Computed values

Crystal, System, Functional, Remark, Result
fluorinated monoclinic ZrO₂(-111) surface at a F coverage of 18.0 nm⁻², "ligand transfer F* + AlCl(CH3)2 → Cl* + AlF(CH3)2, which hands Cl to a top Zr atom (originally bonded to 5 F and 3 O; already with 2 Cl in place of as many F), surface area of 1.33 nm² per cell", ωB97M-V//r2SCAN+rVV10, "r2SCAN+rVV10 missed its lab check on barriers; the starting surface has a lower form; the surface is metastable, as it has a lower form", "energy barrier from the adsorbed state 0.78 eV; E_TS − E_separated reactants -0.72 eV; activation energy of the reverse reaction, measured from the adsorbed products 0.32 eV"
Al(Me-amd)I2 adsorbed on Al/Cu-terminated θ-CuAl2(101), "Me-amd: N,N'-dimethylacetamidinate", detailed balance with unit sticking on r2SCAN+rVV10//rev-vdW-DF2, the same calculation in rev-vdW-DF2 missed its lab check on binding energies, common logarithm of the desorption rate coefficient k_des in s⁻¹ at 200 °C -0.2; common logarithm of the desorption rate coefficient k_des in s⁻¹ at 300 °C 3.2; common logarithm of the desorption rate coefficient k_des in s⁻¹ at 400 °C 5.6
gas-phase dissociation Ti(NMe2)3(OSiH3) → Ti(NMe2)3 + SiH3O, -, ωB97M-V//ωB97X-D3(BJ), not checked against measurements, bond dissociation energy at 0 K 5.24 eV
aluminium nitride, "vacancy-Zr pair (V_N–Zr_Al), charge -1, spin 1/2, about Cs symmetry, nucleus: Zr with 4 N at 2.12 to 2.86 Å, part of the defect and with the most spin", PBEsol on HSE06 geometries, -, ∫(ρ↑ − ρ↓) dV over the atom's Voronoi cell 0.328 electrons